* 58.3SiO2·14.3B2O3·27.4ZnO glass: r²SCAN+rVV10 (remark: a learned potential made the glass; the cells have voids) longitudinal speed of sound 4.71 km s⁻¹, transverse sound velocity 2.72 km s⁻¹
* amorphous Si52B48 oxynitride with 21% N: r²SCAN+rVV10 (remark: a learned potential made the glass) longitudinal speed of sound 5.75 km s⁻¹, transverse sound velocity 3.30 km s⁻¹